r2SCAN meta-GGA predicts that Ba3Mn2Hg2As2 (barium manganese mercury arsenide) (I4/mmm) has a ΔEf of -0.80 eV per atom.